First-principles data

| Crystal | Symmetry | Case | Method | Remark | Result |
|---|---|---|---|---|---|
| amorphous indium gallium oxide with an atomic In:Ga ratio of 1:2 | - | O atom (bonded to 2 In and 2 Ga; 2.76 Å from the defect) at interstitial H (charge -1; as H on metal; nearest metals In at 1.8 Å, Ga at 1.9 Å, Ga at 3.2 Å, In at 3.3 Å and Ga at 3.7 Å) | r²SCAN | not checked against measurements; a learned potential made the glass; usually not the lowest form at this charge; without the cell's charged background, about 0.2 eV higher per unit of positive charge; with the core hole its sign may differ | initial-state O 1s core-level shift (CLS) from the mean O binding energy in the defect-free film -0.63 eV; initial-state O 1s core-level shift (CLS) from the same atom's binding energy in the pristine structure -0.11 eV |
| Si0.5Ge0.5(100)-(2×1), with one F on each dimer atom | - | etch step (*Ge)(*Si)SiF2 + H(g) → (*Si)SiHF2 + *Ge• (H• breaking the Si-Ge back bond, from the Si side; once the site has reacted with 1 F2), at a site where one Si atom starts bonded to F at 1.59, F at 1.59, Si at 2.34, Ge at 2.38 Å, 1.22 nm² cell | HSE06-D3(BJ)//r²SCAN+rVV10 | not checked against measurements; its electronic state is in doubt; one random arrangement of the alloy | reaction energy referenced to the separated reactants -1.29 eV |
| amorphous In-Ga-Zn oxide (In:Ga:Zn = 2:2:1) | - | Zn atom (neighbours O at 1.89, 1.95, 1.98 and 2.22 Å; nearest metal In at 3.14 Å), defect-free, quenched sample 2 | r²SCAN | not checked against measurements; a learned potential made the glass | initial-state Zn 1s core-level shift (CLS) from the mean Zn binding energy in the defect-free film -0.21 eV |
| Ru | P63/mmc | (20-21) face, vicinal surface without reconstruction, (10-11) terraces ending in two closely spaced planes, edge termination ranked second in stability by PBEsol, whose most undercoordinated atom is 6-coordinate Ru | LDA on rescaled PBEsol geometries | not checked against measurements | surface energy 4.0 J/m2 |
| Pd2Si | P-62m | (10-10) face, outer planes as cut: Pd/Si/Pd/Pd at depths of 0.0/0.4/0.7/1.9 Å | r²SCAN+rVV10//rev-vdW-DF2 | not checked against measurements | surface energy 2.3 J/m2 |
| alpha-phase Al2O3 with a clean exposed (0001) plane | - | ordered monolayer of the amine C10H6F17N (R-NH2 → RNH2*, R = 1H,1H,2H,2H-perfluorodecyl), coverage 3.41 molecules nm⁻², 2 per surface cell | rev-vdW-DF2 | this kind of calculation missed its lab check | monolayer thickness (top atom of the uncoated surface to top atom of the molecules, excluding H) 12.8 Å |
| gas-phase dissociative electron attachment e⁻ + MgCl(NEt2) → MgCl⁻ + NEt2 | - | - | ωB97M-V//ωB97X-D3(BJ) | not checked against measurements | thermochemical threshold Eth(0 K) 1.43 eV |
| α-quartz SiO2 | P3221 | B–Cu defect pair (B_Si–Cu_i), charge +1, spin 1/2, about C1 symmetry, nucleus: O with 1 B at 1.54 Å, 1 Si at 1.66 Å and 1 Cu at 2.00 Å, 2.0 Å from the atom with the most spin | DD-PBE0 on HSE06 geometries | - | a_iso(¹⁷O) -47.7 MHz; anisotropic part b of the ¹⁷O hyperfine interaction (A∥ = a_iso + 2b) -9.21 MHz; ¹⁷O nuclear quadrupole coupling e²Qq/h 6.45 MHz; N↑ − N↓ in the atom's Voronoi cell 0.046 electrons |
| gas-phase reaction SiHMe3 → SiMe2 + CH4 | - | - | CCSD(T)//PBE0-D3(BJ) | the same calculation in ωB97M-V missed its lab check | HTS − H_reactants at 298 K, single step 314.9 kJ/mol |
| gaseous Ru(EtCp)(dmpd)⁺ | - | doublet, cation of: (2,4-dimethylpentadienyl)(ethylcyclopentadienyl)ruthenium (DER) | ωB97X-D3(BJ) | - | zero-point vibrational energy 8.316 eV |
| gas-phase dissociative electron attachment e⁻ + TiEt → Ti + C2H5⁻ | - | - | CCSD(T)//ωB97X-D3(BJ) | not checked against measurements; a ground state's spin is unsure | thermochemical threshold Eth(0 K) 1.99 eV |
| In-Ga-Zn oxide (amorphous, 2:1:2 metal atomic ratio) | - | O atom (bonded to 2 In and 1 Zn; 3.48 Å from the defect) at an O vacancy (charge +2; the missing O was bonded to 2 In and 2 Zn; nearest metals In at 2.4 Å, Zn at 2.7 Å, In at 2.8 Å, Zn at 3.2 Å and In at 3.6 Å) | r²SCAN | not checked against measurements; a learned potential made the glass; includes a lasting rearrangement of the glass; without the cell's charged background, about 0.2 eV higher per unit of positive charge; with the core hole its sign may differ | initial-state O 1s core-level shift (CLS) from the mean O binding energy in the defect-free film -0.45 eV; initial-state O 1s core-level shift (CLS) from the same atom's binding energy in the pristine structure 0.10 eV |
| N dopant at the O site of amorphous In-Ga-O with cation ratio In:Ga = 1:1 | - | O position with first-shell In at 2.05, 2.06, 2.09 Å in the undefected host, EF at the CB minimum, (1/2)N2 and (1/2)O2 as energy references | r²SCAN | a learned potential made the glass; not checked against measurements, and a related check on crystals missed; a single hole may be bound too weakly; one site in one model | formation energy in charge state 0 4.62 eV |
| (110) NiAl with 1.1 F nm⁻² on its terrace | - | etch step *Al + *F → AlF(g) (the Al is an adatom, and takes F from the terrace), lateral cell area of 0.92 nm² | r²SCAN+rVV10 | not checked against measurements; another form of the site takes a further ligand with no barrier | energy change of reaction through to fully separated products 1.20 eV; reaction energy excluding product desorption -1.51 eV |
| the gas-phase reaction Zn(CF3)Cl → Zn(CF3) + Cl | - | - | a collision-limit estimate on CCSD(T)//PBE0-D3(BJ) | not checked against measurements | common logarithm of an upper bound on the high-pressure-limit rate constant in s⁻¹ at 200 °C -31.8; common logarithm of an upper bound on the high-pressure-limit rate constant in s⁻¹ at 300 °C -23.2; common logarithm of an upper bound on the high-pressure-limit rate constant in s⁻¹ at 400 °C -17.2 |
| CH3CH(CH2)OH* → CH3C(CH2)OH* + H* on Cu(111) | - | - | harmonic transition-state theory on RPBE//rev-vdW-DF2 | - | log10 of the forward rate coefficient in s⁻¹ at 200 °C 4.9; log10 of the forward rate coefficient in s⁻¹ at 300 °C 6.4; log10 of the forward rate coefficient in s⁻¹ at 400 °C 7.5; log10 of the reverse rate constant in s⁻¹ at 300 °C, per site at unit coverages 3.8 |
| Pca2₁ Hf0.5Zr0.5O2 with 3.12% Ca on cation sites, compensated by vacancies on 1.56% of O sites | - | zero stress, single Zr16Hf15CaO63 SQS, single domain, axis 1 ∥ long axis, axis 3 ∥ P (fluorite reference) | PBEsol | not checked against measurements | elastic stiffness constant C44 82 GPa; elastic stiffness constant C55 80 GPa; elastic stiffness constant C66 114 GPa |
| amorphous gallium zinc oxide with an atomic Ga:Zn ratio of 1:1 | - | Ga atom (neighbours O at 1.84, 1.85 and 1.87 Å; nearest metal Zn at 2.58 Å; 1.48 Å from the defect) with the most spin in its sphere at an O vacancy (charge +1; the missing O was bonded to 2 Ga and 1 Zn; nearest metals Ga at 1.5 Å, Ga at 2.0 Å, Zn at 2.1 Å, Ga at 3.3 Å and Ga at 3.4 Å) | LAK on r²SCAN geometries | not checked against measurements; a learned potential made the glass; the isotropic part lacks core polarization; this form is never the stable one in HSE06 | A_iso(⁶⁹Ga) 1430 MHz; ⁶⁹Ga principal hyperfine coupling (smallest in magnitude) 1348 MHz; ⁶⁹Ga hyperfine tensor eigenvalue of second-largest magnitude 1352 MHz; principal ⁶⁹Ga HFCC (largest in magnitude) 1590 MHz |
| interstitial N at the metastable form of the coincidence interface of C54 TiSi2(001) with N-terminated TiN(111) | - | area per solute 1.38 nm², commensurate at 7:19 surface cells, twist angle of 4.2°, in-plane strains of -3.1% and -3.6% in TiN, lattice axes labelled a < b < c | RPBE | not checked against measurements; an idealized interface, with no sites tried inside the TiN; the clean interface may be only metastable | segregation energy for the energetically preferred site, interstitial solute in bulk TiSi2 as reference (negative = stable segregation) -1.59 eV |
| zinc blende InAs | - | C incorporated on the In sublattice (C_In), defect charge +1, carrier-phonon scattering not included | HSE06 (partly with r²SCAN force constants) + T-matrix and Boltzmann transport | the same calculation in r2SCAN missed its lab check on dopants that give free carriers; the defect's scattering is probably a little low; from a small supercell, whose images affect the defect strongly | lattice thermal conductivity at 300 K for a defect concentration of 1 × 10¹⁷ cm⁻³ 27.2 W/m-K; lattice thermal conductivity (LTC) with 1 × 10^18 defects/cm^3 at T = 300 K 27.0 W/m-K; lattice thermal conductivity (LTC) with 1 × 10^19 defects/cm^3 at T = 300 K 24.9 W/m-K; phonon thermal conductivity at 300 K and a defect density of 1 × 10²⁰ cm⁻³ 16.6 W/m-K; phonon heat conductivity for 1 × 10²¹ defects per cubic centimeter at 300 K 7.30 W/m-K |
| XeF2 precursor or reactant on an unpassivated monoclinic ZrO2(-111) surface | - | molecular adsorption, coverage 0.75 nm⁻² | r²SCAN+rVV10 | not checked against measurements; at best metastable, as a reacted form is lower in r2SCAN+rVV10 | adsorption energy, defined as E(adsorbate/surface) − E(surface) − E(free adsorbate) -0.90 eV |
| the reaction W(C6H6)2(g) + 2 SiH3CH3(g) → WSi2(s) + 7 C2H2(g) + 5 H2(g) | - | - | ωB97M(2) with measured sublimation enthalpies and rev-vdW-DF2's formation energy of the solid | the same calculation in ωB97M-V missed its lab check | reaction enthalpy at 298 K 13.52 eV |
| wurtzite GaN | P63mc | Sn on Ga's site next to a vacancy of Ga, net spin 2 μB at charge 0 and 1 μB at charge -1 | DD-r²SCAN | - | ΔQ (0/-1) 1.73 amu^½ Å; maximum atomic displacement between charge states 0 and -1 0.11 Å |
| (La, Al) co-substituted perovskite SrTiO3 (1 La on Sr sites and 1 Al on Ti sites per 4 formula units) | - | lowest-energy configuration found, (110) film coherently strained to SrRuO3, space group P1 | r²SCAN+rVV10 | not checked against measurements; for one orientation of the dopants; its symmetry isn't settled | average bond length at the Sr sites 2.725 Å; shortest Sr bond length 2.605 Å; effective coordination number (ECoN) of Sr 11.3; maximum atomic displacement of Sr relative to its ideal position 0.08 Å; average bond length at the La sites 2.679 Å; shortest La bond length 2.571 Å |
| the gas-phase oxidative addition Rh(acac) + NH3 → RhH(acac)(NH2) | - | acac: acetylacetonate | ωB97M-V//ωB97X-D3(BJ) | this method missed its lab check on activation energies; a ground state's spin is unsure | enthalpy of activation at 298 K (triplet pathway, from separated reactants) 24.8 kJ/mol |
| interstitial N at the coincidence interface of B20 CoSi(001) with Ti-terminated TiN(111) | - | preferred interstitial site, one solute in every 1.15 nm², 6:15 surface cells coincident, 0° twist, TiN lattice strained by 1.5% and -2.4% | r²SCAN | not checked against measurements; an idealized interface, with no sites tried inside the TiN; the host has moments that may be an artifact; the interface was relaxed in a higher electronic state | energy of the segregated solute minus that of the solute at an interstitial site in bulk CoSi -3.70 eV |
| aqueous reaction of the HF2⁻ ion with ZrF3-NHZr(OH)3 (a model cluster for the oxidised surface of zirconium nitride) that breaks the Zr–N bond | - | microsolvated by 3 extra waters, 1 mol/L etchant, metal binds the entering ligand first | PBE0-D3(BJ)/SMD//B3LYP-D4 | this method missed its lab check; includes the metal's uptake of water; the metal may hold too few waters; forms with a further bridge, which can be much lower, were left out | relative free energy of the product complex (PC) at 25 °C, with the sum of the isolated reactants set to zero -270.3 kJ/mol |
| a free-standing (101) film of 5 cation layers cut from tetragonal (P42/nmc) HfO2 | - | indexed on a 3.6 × 3.6 × 5.2 Å cell, bare | r²SCAN+rVV10 | not checked against measurements; it may have no barrier to the lower form; only metastable | surface energy (mean of both faces) 1.6 J/m2; excess energy over the monoclinic bulk crystal (space group P21/c) 562.2 meV per cation; ΔE above the lowest-energy configuration found for the same film 26 meV per cation; absolute vacuum-level difference between the two surfaces 0.00 eV |
| wurtzite Al0.83Sc0.17N containing 16.7 at.% gadolinium relative to total cations | - | zero external stress, random alloy modelled by one Al32Sc8Gd8N48 SQS | PBEsol | not checked against measurements | unit-cell parameter a 3.315 Å; c-axis lattice parameter 5.097 Å |
| ZB InP | - | Sb incorporated on the In sublattice (Sb_In), defect charge +2, carrier-phonon scattering not included | HSE06 (partly with r²SCAN force constants) + T-matrix and Boltzmann transport | the same calculation in r2SCAN missed its lab check on dopants that give free carriers; the defect's scattering is probably a little low | lattice thermal conductivity at 300 K for a defect concentration of 1 × 10¹⁷ cm⁻³ 71.7 W/m-K; lattice thermal conductivity (LTC) with 1 × 10^18 defects/cm^3 at T = 300 K 71.1 W/m-K; lattice thermal conductivity (LTC) with 1 × 10^19 defects/cm^3 at T = 300 K 66.2 W/m-K; phonon thermal conductivity at 300 K and a defect density of 1 × 10²⁰ cm⁻³ 44.9 W/m-K; phonon heat conductivity for 1 × 10²¹ defects per cubic centimeter at 300 K 21.1 W/m-K |
| amorphous indium zinc oxide with an atomic In:Zn ratio of 1:5 | - | Zn atom (neighbours O at 2.03, 2.06, 2.14 and 2.16 Å; H at 1.64 Å; nearest metal Zn at 2.62 Å; 1.64 Å from the defect) at interstitial H (charge -1; as H on metal; nearest metals Zn at 1.6 Å, Zn at 1.7 Å, Zn at 2.7 Å, Zn at 2.7 Å and Zn at 2.8 Å) | HSE06 on r²SCAN geometries | such values missed their lab check; a learned potential made the glass; usually not the lowest form at this charge | ⁶⁷Zn quadrupolar coupling constant C_Q 30.2 MHz; electric field gradient asymmetry parameter 0.46 |
| H-covered Si(001)-2×1, strained by −1.5% in its plane | - | reaction Ge2H6(g) + H* → GeH3* + GeH4(g) (exchange with a surface group; the molecule's Ge atom gives one of its own H atoms to the leaving group, and takes the surface's) at a surface Si atom, 2.29 nm² cell | transition-state theory on ωB97M-V//r²SCAN+rVV10 | not checked against measurements | base-10 logarithm of the rate constant (s⁻¹) at 800 °C, with the adsorbed state as the initial state 4.7; base-10 logarithm of the rate constant (s⁻¹) at 1000 °C, with the adsorbed state as the initial state 6.1 |